## zinc blende ZnO with Al on 8.33% of the cation sites and compensating vacancies on 4.17% of the cation sites, stress-free, one quasi-random Zn42Al4O48 cell
r2SCAN+rVV10 results
effective coordination number of Zn: 3.9
mean bond length at Zn sites: 1.962 Å
effective coordination number of Al: 3.9
mean bond length at Al sites: 1.776 Å
effective coordination number of O: 3.7
mean bond length at O sites: 1.936 Å

## layered hexagonal ZnO with Y donors on 8.33% of the cation sublattice and compensating metal-site vacancies on 4.17% of it, flat layers imposed, relaxed lattice parameters and positions (zero stress), one Zn42Y4O48 SQS, no configurational averaging
r2SCAN+rVV10 results
effective coordination number of Zn: 4.3
mean bond length at Zn sites: 2.021 Å
effective coordination number of Y: 4.6
mean bond length at Y sites: 2.179 Å
effective coordination number of O: 4.2
mean bond length at O sites: 2.036 Å

## wurtzite ZnO alloyed with Na and B at 8.33% and 8.33% of the cation sites, respectively, relaxed lattice parameters and positions (zero stress), one Zn40Na4B4O48 SQS, no configurational averaging
r2SCAN+rVV10 results
effective coordination number of Zn: 3.8
mean bond length at Zn sites: 1.961 Å
effective coordination number of Na: 4.0
mean bond length at Na sites: 2.189 Å
effective coordination number of B: 3.2
mean bond length at B sites: 1.421 Å

## Zn,W co-doped antipolar orthorhombic Pbca Hf0.5Zr0.5O2 with 6.25% Zn and 6.25% W on the cation sites, relaxed lattice parameters and positions (zero stress), one Hf14Zr14Zn2W2O64 SQS, no configurational averaging
r2SCAN+rVV10 results
effective coordination number of Zn: 5.9
mean bond length at Zn sites: 2.149 Å
effective coordination number of Hf: 6.8
mean bond length at Hf sites: 2.130 Å
effective coordination number of Zr: 6.7
mean bond length at Zr sites: 2.141 Å

## Hf0.5Zr0.5O2 + 3.12 at.% Zn (cation basis), orthorhombic Pbca, antipolar, with 1.56% of O sites empty to balance the dopant charge, film constrained in plane to the (111) net of the polar phase, biaxially strained by 0%, own lowest-energy orientation, alloy modeled by one Zr16Hf15ZnO63 SQS
r2SCAN+rVV10 results
effective coordination number of Zn: 5.9
mean bond length at Zn sites: 2.147 Å
effective coordination number of Hf: 6.7
mean bond length at Hf sites: 2.130 Å
effective coordination number of Zr: 6.8
mean bond length at Zr sites: 2.151 Å

## layered hexagonal phase of ZnS with a magnesium cation fraction of 50%, constrained to stay flat, relaxed lattice parameters and positions (zero stress), one Zn24Mg24S48 SQS, no configurational averaging
r2SCAN+rVV10 results
effective coordination number of Zn: 3.8
mean bond length at Zn sites: 2.361 Å
effective coordination number of Mg: 4.6
mean bond length at Mg sites: 2.499 Å
effective coordination number of S: 4.1
mean bond length at S sites: 2.429 Å